Relaxed structures from a DFT study of the aqueous cleavage of the Mo-O bond of MoO2(OH)-OMoO2OH (a cluster model of MoO3) by HF; 2 further explicit waters

They can include metastable forms and fragments. Learned potentials proposed many of the starting structures.

The reactants' complex (1 F, 7 H, 2 Mo and 9 O atoms, singlet), relaxed in B3LYP-D4 in a continuum of water:
19
pbc="F F F"
O -2.174 -0.658 0.938
Mo -1.688 -1.236 -0.599
O -2.81 -2.393 -1.115
O -1.606 0.241 -1.769
O -0.02 -2.018 -0.459
Mo 1.753 -1.532 0.118
O 1.68 -0.993 1.774
O 2.829 -2.865 -0.006
O 2.321 -0.226 -0.889
F 0.198 2.64 0.913
O -0.228 0.735 2.295
O 0.616 1.731 -1.27
H -1.915 0.162 -2.692
H -0.039 1.612 1.685
H 0.547 0.101 2.16
H -1.011 0.272 1.901
H 0.431 2.161 -0.303
H -0.211 1.246 -1.535
H 1.325 1.02 -1.148

The products' complex (1 F, 7 H, 2 Mo and 9 O atoms, singlet), relaxed in B3LYP-D4 in a continuum of water:
19
pbc="F F F"
O -1.28 3.608 1.347
Mo -0.765 2.074 0.836
O -0.083 2.2 -0.723
O -2.238 0.967 0.805
O 0.579 1.394 1.988
Mo -1.057 -2.171 -1.084
O -0.186 -2.232 0.415
O 0.036 -1.676 -2.321
O -2.301 -0.967 -0.94
F -1.808 -3.854 -1.5
O 1.837 -0.649 0.858
O 1.866 0.263 -1.48
H -2.299 0.214 0.131
H 1.094 -1.33 0.779
H 1.456 0.097 1.406
H 1.306 -0.406 -1.934
H 0.645 1.688 2.915
H 1.272 1.035 -1.377
H 1.925 -0.257 -0.122

An intermediate (1 F, 7 H, 2 Mo and 9 O atoms, singlet), relaxed in B3LYP-D4 in a continuum of water:
19
pbc="F F F"
O 0.691 1.647 1.512
Mo 0.926 2.061 -0.285
O 2.426 1.468 -0.845
O 0.898 3.757 -0.467
O -0.441 1.294 -1.266
Mo -1.279 -0.384 -1.745
O -0.48 -0.717 -3.203
O -2.791 0.226 -2.222
O 0.615 -1.297 -0.702
F -1.857 -2.15 -1.275
O 1.029 -0.938 2
O -1.851 -0.246 0.511
H 0.374 -1.311 2.612
H 1.448 -0.968 -1.078
H 0.716 -1.202 0.276
H -1.359 0.389 1.059
H 1.892 -1.247 2.322
H -1.845 -1.083 1.004
H 0.888 0.701 1.793

The products' complex (1 F, 7 H, 2 Mo and 9 O atoms, singlet), relaxed in B3LYP-D4 in a continuum of water:
19
pbc="F F F"
O -1.087 3.235 -3.134
Mo -0.893 1.965 -2.02
O 0.49 1.035 -2.435
O -2.417 0.882 -2.068
O -0.657 2.653 -0.323
Mo -0.388 -1.069 1.098
O 0.151 0.781 1.273
O -1.68 -0.824 0.018
O -1.107 -1.36 2.607
F 0.05 -2.894 0.691
O 1.177 -0.931 -0.617
O 1.684 -1.262 2.173
H -2.354 0.102 -1.467
H 0.822 0.991 1.944
H 0.986 -0.228 -1.282
H 2.449 -1.254 1.573
H -0.304 1.981 0.355
H 1.795 -2.048 2.733
H 1.283 -1.755 -1.12

The reactants' complex (1 F, 7 H, 2 Mo and 9 O atoms, singlet), relaxed in B3LYP-D4 in a continuum of water:
19
pbc="F F F"
O -2.812 0.291 0.421
Mo -2.445 -0.56 -1.016
O -3.584 -1.808 -1.235
O -2.521 0.566 -2.515
O -0.777 -1.29 -0.8
Mo 1.057 -0.951 -0.199
O -0.169 -0.144 1.626
O 1.371 -2.41 0.605
O 1.822 -1.094 -1.708
F 2.986 -0.161 3.144
O 2.386 0.114 0.77
O 0.509 1.252 -0.881
H -2.274 1.504 -2.416
H 0.267 0.566 2.124
H 2.549 1.013 0.439
H 2.739 -0.048 2.194
H -1.088 0.154 1.474
H -0.091 1.719 -0.275
H 0.075 1.288 -1.75

The reactants' complex (1 F, 7 H, 2 Mo and 9 O atoms, singlet), relaxed in B3LYP-D4 in a continuum of water:
19
pbc="F F F"
O 0.172 0.58 -1.535
Mo 2.186 -0.866 1.255
O 1.674 -1.138 2.859
O -2.325 0.364 -0.509
O 0.91 -1.444 0.033
Mo -0.968 -1.016 -0.241
O -1.628 -1.842 1.089
O -1.331 -1.967 -1.596
O 2.739 0.922 1.043
F -3.085 1.219 -2.695
O 3.545 -1.85 0.993
O -0.158 0.616 1.323
H -0.352 0.999 -2.237
H -2.78 0.881 -1.82
H 3.588 1.096 0.598
H 0.987 0.263 -1.955
H -2.491 0.982 0.223
H -0.615 0.674 2.177
H -0.067 1.526 0.995
